Calculated properties

Task: estimate the r2SCAN with semicore states result for an O atom (bonded to 2 Ga and 1 Zn at 1.81 to 2.02 Å) in amorphous InGaZnO4 (cooled at 270 K/ps) (defect-free, quenched sample 3) (remark: such values missed their lab check; a learned potential made the glass).
Answer: ¹⁷O QCC (C_Q) 5.36 MHz